{"formula": "hexagonal Hf4CuZnN2", "sg": "No. 187", "case": "on the lattice of Hf4AuZnN2", "xc": "MS-PBEl", "electronic DOS in a window of about ±0.2 eV centered on the Fermi energy [states/eV per atom]": 0.581}